Calculated properties

CaPt3AuB in P6/mmm, #191 by r²SCAN => colour CIELAB (L*) 81, colour CIELAB (a*) -1, colour CIELAB (b*) 4, colour CIELAB (C*) 4
Gd3Y13O24 in C2 by r²SCAN => mean Bader basin volume (Gd) 15.2 Å³, mean Bader basin volume (Y) 13.0 Å³, mean Bader basin volume (O) 16.2 Å³
VPd2Ag in P4/mmm, #123 by r²SCAN => formation energy -0.20 eV per atom
AlS (aluminum monosulfide) in C2/m, #12 by r²SCAN+rVV10 => electrons per atom (filled shells, Al 3p) 1.7, electrons per atom (filled shells, S 3p) 4.7, band centre from the valence band top (filled shells, S 3p) -4.10 eV